compound; symmetry; system; theory; remark; total spin magnetic moment of the cell [Bohr magnetons]; maximum site-projected spin moment [Bohr magnetons]
Pb3Hf2TiO9; P3m1; substitutional Sb impurity at the Hf site (Sb_Hf) (site 1 of 2), 1-in-4 replacement; DFT-PBEsol; doubtful: the cell isn't fully relaxed; 0.877; 0.198